Computed values

[rev-vdW-DF2] NH₂-functionalized (101) face of α-cristobalite SiO₂ (4.9 groups/nm²), band of the scissor of CH2 bonded to C and N (mixed with the antisymmetric deformation of CH3 bonded to N; antisymmetric deformation of CH3 bonded to C; 2 modes per cell) at the reacting site after the step N-H* + Hf(NEtMe)4 → N-Hf(NEtMe)3* + HNEtMe, 1.6 nm² cell (remark: such values missed their lab check in r2SCAN+rVV10; one of several forms of this termination; the product may have lower forms): ω_harm (intensity-weighted mean) = 1451 1/cm
[CCSD(T) with measured sublimation enthalpies] reaction MoF5(g) + 5/2 H2(g) → Mo(s) + 5 HF(g): change in enthalpy on reaction, ΔH, at 298 K = -1.10 eV
[DFT (r2SCAN)] wurtzite GaN co-doped with Ca (25% of cation sites) and Zr (25% of cation sites), stress-free, one quasi-random Ga24Ca12Zr12N48 cell, single domain (remark: the same calculation in r2SCAN+rVV10 missed its lab check): piezoelectric tensor component d33 = 28.8 pm/V, piezoelectric tensor component d31 = -10.7 pm/V, piezoelectric tensor component d15 = -3.9 pm/V, effective d33,f of a film clamped by its substrate, along c = 13.68 pm/V
[DFT (r2SCAN)] amorphous In-Ga-Zn-O (In:Ga:Zn = 1:3:2), O atom (bonded to 1 Ga and 2 Zn at 1.80 to 1.97 Å), defect-free, quenched sample 2 (remark: such values missed their lab check; a learned potential made the glass; the sign means little, as η is near 1): ¹⁷O NMR quadrupolar coupling parameter C_Q = -4.23 MHz, electric field gradient asymmetry parameter = 0.91
[ωB97X-D3(BJ)] gaseous SnMe2(OH)2⁻, doublet, anion of: dihydroxodimethyltin: Sn Hirshfeld charge = 0.28 e, Hirshfeld charge q of the least positively charged methyl ligand = -0.25 e, most positive Hirshfeld ligand charge q(CH3) = -0.24 e, Hirshfeld partial charge of each hydroxide ligand = -0.39 e, Hirshfeld spin population on the Sn atom = 0.56, lowest Hirshfeld spin population among the CH3 ligands = 0.03
[DFT (r2SCAN)] antipolar orthorhombic (Pbca) Hf0.5Zr0.5O2 with Ga on 6.25% of the cation sites and compensating vacancies on 1.56% of the O sites, clamped to the polar phase's (111) plane at 0% biaxial strain, in its own lowest orientation, one quasi-random Hf15Zr15Ga2O63 cell (remark: not checked against measurements): energy relative to the polar orthorhombic Pca2_1 film = 0.4 meV per formula unit
[DFT (r2SCAN)] SiC (P6₃mc), (0001) cleavage, 4H polytype, cut between atomic planes 1.89 Å apart, with Si outermost on one side and C on the other (remark: may depend on the slab's thickness): largest magnetic moment on any atom after complete rigid separation = 0.45 μB
[transition-state theory on HSE06-D3(BJ)//r2SCAN+rVV10] β-Si₃N₄(0001) surface terminated with 6.0 OH nm⁻² and 6.0 NH nm⁻², reaction O-H* + Ru(EtCp)2 → O-Ru(EtCp)* + EtCpH (Ru(EtCp)2 = bis(ethylcyclopentadienyl)ruthenium) at a full inhibitor layer of bis(dimethylamino)dimethylsilane (bound by SiMe2(NMe2)2 + H* → SiC4H12N* + C2H7N; 2.0 per nm²), less one molecule per cell,, 1.50 nm² cell, gas at 10 Pa (remark: not checked against measurements; the slab has a lower form; with estimated vibrations): E_A (Arrhenius) for volatile product desorption at 250 °C = 1.29 eV, log10 of the desorption rate constant of the gaseous product in s⁻¹ at 250 °C = 7.3
[rev-vdW-DF2//r2SCAN+rVV10] rearranged form of bare β-Ga2O3(010), after adsorbing 10.2 HBr per nm², removal of one surface atom as GaBr3(g), 1.37 nm² cell (remark: not checked against measurements; a rebuilt layer, which a real surface needn't reach; an upper bound): removal energy at the easiest site found, with any ligands taken from the surface = 0.94 eV
[r2SCAN+rVV10] amorphous SiBCN containing 8 atomic percent hydrogen (modeled as Si₂₈B₂₄N₅₄C₈H₁₀), reaction B-N + HF → B-F + H-N of one molecule with one B-N bond, at one 1.46 Å bond picked as typical, with the attacked B bonded to 3 N, and the leaving N to 1 B and 2 Si at angles of 81° and 83° to the bond (remark: this method missed its lab check on reaction energies; the glass is a bond-switching model; other bonds change too; this glass's gap and easiest reactions may be those of defects): change in Gibbs free energy on reaction at 1 bar per gaseous species and 25 °C = -0.54 eV, change in Gibbs free energy on reaction at 1 bar per gaseous species and 400 °C = 0.06 eV, change in Gibbs free energy on reaction at 1 bar per gaseous species and 900 °C = 0.85 eV
[r2SCAN+rVV10] unsupported 3-cation-layer (001) slab cleaved from ferroelectric o-ZrO₂ (Pca21), polar axis c, bare, faces named by its polarization as cut (remark: this method missed its lab check; the film left that phase as it relaxed, and what it became depends on the search): Δd_1,2/d_bulk (cation layers counted from the positive-polarization face) = 7.5 %, Δd_2,3/d_bulk (cation layers counted from the positive-polarization face) = 7.4 %
[harmonic transition-state theory on optB88-vdW//rev-vdW-DF2] reaction Ir(EtCp)(CO)2* → Ir(EtCp)(CO)* + CO* on Ir(111) (remark: the same calculation in rev-vdW-DF2 missed its lab check on barriers): log10(k_f/s⁻¹) at 200 °C = 11.0, log10(k_f/s⁻¹) at 300 °C = 11.3, log10(k_f/s⁻¹) at 400 °C = 11.6, log10 of the backward rate constant in site⁻¹ s⁻¹ at 300 °C and unit coverages = 5.4, log10 of the reactive sticking probability at 300 °C = 0.0
[DFT (r2SCAN)] wurtzite GaN, pair made of the gallium vacancy and the nitrogen vacancy (V_Ga–V_N), in its lowest form at each charge (remark: not checked against measurements): relaxation volume of the defect with charge 0 = 7.5 Å3, strain derivative of the formation energy in charge state 0 under tensile biaxial strain in the (001) plane = -144 meV/%, strain derivative of the defect formation energy for uniaxial stress along [100] (tensile strain positive), charge state 0, minimum over defect orientations = -68 meV/%, rate of change of the formation energy with uniaxial-stress tensile strain along [100], q = 0, highest value over orientations = -39 meV/%
[HSE06 (partly with r2SCAN force constants) + T-matrix and Boltzmann transport] alpha-Al₂O₃, ruthenium at the aluminum position (Ru_Al), charge -1, no free-carrier scattering, averaged over directions (remark: the same calculation in r2SCAN missed its lab check on dopants that give free carriers; the defect's scattering is probably a little low): phononic thermal conductivity at 300 K with 1 × 10¹⁷ defects per cubic centimeter = 37.3 W/m·K, κ_L at 300 K with 1 × 10¹⁸ defects/cm³ = 37.2 W/m·K, κ_L at 300 K with 1 × 10¹⁹ defects/cm³ = 35.9 W/m·K, lattice thermal conductivity at 300 K for a defect concentration of 1 × 10²⁰ cm⁻³ = 28.6 W/m·K, lattice thermal conductivity at 300 K for a defect concentration of 1 × 10²¹ cm⁻³ = 14.8 W/m·K
[one-shot HSE06 on r2SCAN+rVV10 orbitals and geometries] isolated slab with 8 metal-atom layers built from bulk P42/nmc HfO₂ in the (112) orientation, indexed on a 3.6 × 3.6 × 5.2 Å cell, with 2 × (O replaced by 2 F) on each face per 36 Å² cell (remark: not checked against measurements; it may have no barrier to the lower form; only metastable; the k-mesh can miss a band edge): E_EA from the bulk CB edge on the high-vacuum-level side of the film = 3.93 eV, depth of the bulk conduction band minimum below vacuum on the lower-vacuum-level side = 3.90 eV
[r2SCAN+rVV10//rev-vdW-DF2] H abstraction from adsorbed AlH₂(N(CH₃)₃), giving AlH(N(CH₃)₃)* + H*, on Al/Ir-terminated IrAl(110) (remark: this method puts whole depositions too far uphill; a bond is so stretched that an adsorbate may be little more than its pieces): ΔE_r (each adsorbed species calculated separately) = -0.31 eV
[HSE06 on r2SCAN+rVV10 geometries] a free-standing (001) film of 6 cation layers cut from polar orthorhombic (Pca21) Hf0.5Zr0.5O2, polar axis c, Hf and Zr in alternate planes, at +3% biaxial strain, with 1 × (OH⁻ added on the positive face and H⁺ added on the negative face) per 28 Å² cell (remark: not checked against measurements; includes the effect of the field from its faces' net charge; rough, as the bare film leaves this phase): reaction energy relative to the bare film per pair of charges added to the surfaces, with uptake of H₂O (negative if favorable) = -0.156 eV
[r2SCAN+rVV10] H-passivated Si(001)-2×1, loss peak (mostly the Si-H stretch of SiH2 bonded to two Si) in the infrared difference spectrum (after less before, reacting groups only, field normal to the surface, 20 cm-1 line width) of the step H* + H* → H2(g) (with one atom from each of two neighbouring top atoms that aren't dimerised (SiH-H and SiH-H); each site atom also has an outer H), 2.4 nm² cell (remark: the product may have lower forms): harmonic vibrational wavenumber ν̃ = 2207 1/cm
[hybrid DFT (HSE06)] Se_S point defect in suspended monolayer 1T-HfS₂ (remark: such sites, shapes and spins missed their lab check): net magnetic moment from spin at q = +2 = 0.0 μB, nearest-neighbor Se–S distance in charge state +2 = 2.25 Å, Bader net charge on selenium in charge state +2 = -0.38 e, net magnetic moment from spin at q = 0 = 0.0 μB, nearest-neighbor Se–Hf distance in charge state 0 = 2.68 Å, Bader net charge on selenium in charge state 0 = -1.05 e
[rev-vdW-DF2] Si(CH3)3(N(C(CH3)(NCH3))(CH3)) adsorbed on Ru(0001) (remark: this method missed its lab check on binding energies): adsorption free energy in the harmonic approximation at 200 °C and 10 Pa = -0.38 eV, adsorption free energy in the harmonic approximation at 300 °C and 10 Pa = -0.02 eV, adsorption free energy in the harmonic approximation at 400 °C and 10 Pa = 0.33 eV
[harmonic transition-state theory on RPBE//rev-vdW-DF2] the reaction Ti(cyclo[CCHCHCHCH])* → Ti* + cyclo[CCHCHCHCH]* on Si-terminated C49-TiSi2(021) (axes a < c < b): log10(k_f/s⁻¹) at 200 °C = -7.6, log10(k_f/s⁻¹) at 300 °C = -4.0, log10(k_f/s⁻¹) at 400 °C = -1.4, log10 of the backward rate constant in site⁻¹ s⁻¹ at 300 °C and unit coverages = 9.7
[r2SCAN + Boltzmann transport with a constant mean free path] NbPS (Immm), r2SCAN structure, axes a < b < c (remark: this method missed its lab check; so anisotropic that a polycrystal's value can lie far from the mean): 295 K Hall concentration (unsigned, from the mean Hall coefficient) = 1.31 ×10²² cm⁻³, Hall mobility at 295 K divided by the mean free path in nm = 2.09 cm²/Vs
[RPBE//r2SCAN+rVV10] clean Si(001)-2x1, reaction BH3(g) → BH2* + H* (dissociative adsorption; BH2 goes to the Sn atom and H to the Si atom) at the two atoms of one dimer (bare Si and bare Sn), 2.36 nm² cell (remark: r2SCAN+rVV10 missed its lab check on barriers): activation barrier from the adsorbed state = 0.27 eV, TS energy vs. separated reactants = -0.89 eV, reverse activation barrier E_a(rev) = 0.19 eV
[CCSD(T)//ωB97X-D3(BJ)] gaseous SnH3(OMe), name: trihydrido(methoxo)tin (remark: not checked against measurements): ionization energy without geometry relaxation = 9.96 eV, adiabatic IE = 9.33 eV
[r2SCAN+rVV10] wurtzite AlN with Mg on 8.33% of the cation sites and Ti on 8.33% of the cation sites, (0001) film at -2% biaxial strain, one quasi-random Al40Mg4Ti4N48 cell, single domain (remark: not checked against measurements): stress-form piezoelectric constant (e33) = 1.38 C/m2, stress-form piezoelectric constant (e31) = -0.71 C/m2, stress-form piezoelectric constant (e15) = -0.41 C/m2, piezoelectric modulus e31,f of a laterally clamped film = -1.15 C/m2
[r2SCAN+rVV10 on r2SCAN geometries] interstitial metal atom, Cu, in organosilicate low-k dielectric (SiCOH) with [CH3]/[Si] = 2/3, mean over cells' lowest sites (remark: not checked against measurements; the glass is a bond-switching model): charge-state transition level (+/−) referenced to the VBM = 4.11 eV
[transition-state theory on r2SCAN+rVV10] clean Cu(111) surface, reaction MoCp2H2 → C10H11Mo* + H* (by C-H scission; MoCp2H2 = bis(cyclopentadienyl)dihydridomolybdenum), 0.88 nm² cell, gas at 10 Pa (remark: this method missed its lab check on sticking probabilities; assumes that the H is carried off; with estimated vibrations): log10 of the site-normalised net rate (s⁻¹) at 150 °C, parallel reactions not considered = 4.2, log10 of the site-normalised net rate (s⁻¹) at 250 °C, parallel reactions not considered = 4.2, log10 of the site-normalised net rate (s⁻¹) at 350 °C, parallel reactions not considered = 4.1, log10 of the site-normalised net rate (s⁻¹) at 450 °C, parallel reactions not considered = 4.1
[r2SCAN ΔSCF] TiN(001)–monoclinic HfO₂(010)–TiN(001) sandwich structure, O atom (bonded to 2 Hf at 1.99 to 2.01 Å and 1 Ti at 2.36 Å; 2.0 Å from the defect's centre; 2.3 Å into the monoclinic HfO2(010) from the electrode's outer plane) at an O vacancy (4.2 Å into the monoclinic HfO2(010) from the electrode's outer plane) in a stack (remark: atoms' shifts narrowly missed their lab check; one small model of the interface; the stack has a lower, rebuilt form; atoms move off their sites; the shift's zero is unsure by a few tenths of an eV): O 1s binding energy minus its mean over atoms 3 to 5.5 Å from the metal in monoclinic HfO₂(010) without the defect = -0.29 eV
[harmonic transition-state theory on optB88-vdW//rev-vdW-DF2] the reaction SiH3Cl* → SiH3* + Cl* on Si-terminated TiSi(210) (axes b < c < a) (remark: the same calculation in rev-vdW-DF2 missed its lab check on barriers): log10(k_f/s⁻¹) at 200 °C = 12.4, log10(k_f/s⁻¹) at 300 °C = 12.5, log10(k_f/s⁻¹) at 400 °C = 12.5, log10 of the backward rate constant in site⁻¹ s⁻¹ at 300 °C and unit coverages = 9.5, log10 of the reactive sticking probability at 300 °C = 0.0
[rev-vdW-DF2] SiH₃ overlayer on W(110), 1.14 nm² cell (remark: lies above a mixture of thinner and denser layers in rev-vdW-DF2): average formation energy per adsorbate at a coverage of 1.8 nm⁻², relative to gas-phase SiH₄ and H₂ = -2.41 eV, average formation energy per adsorbate at a coverage of 2.6 nm⁻², relative to gas-phase SiH₄ and H₂ = -2.40 eV
[DFT (LDA)] wurtzite ZnO co-doped with Li (8.33% of cation sites) and B (8.33% of cation sites), stress-free, one quasi-random Zn40Li4B4O48 cell, single domain (remark: the same calculation in r2SCAN+rVV10 missed its lab check): piezoelectric tensor component d33 = 12.2 pm/V, piezoelectric tensor component d31 = -5.6 pm/V, piezoelectric tensor component d15 = -12.0 pm/V, effective d33,f of a film clamped by its substrate, along c = 7.09 pm/V
[ωB97M-V//r2SCAN+rVV10] (101̄4) facet of NiCl₂, reaction Ni* + 2 Cl* + H(Me2amd)(g) → Ni vacancy + NiCl(Me2amd)(g) + HCl(g) (Me2amd = N,N'-dimethylacetamidinate) at a top Ni atom (originally bonded to 5 Cl), 1.44 nm² cell (remark: r2SCAN+rVV10 missed its lab check on which materials etch): overall reaction energy per atom removed = 3.58 eV